First-principles data

CaYGa4 in P6/mmm | r²SCAN | resistivity times mean free path along worst axis: 62.2 ×10⁻¹⁶ Ω m²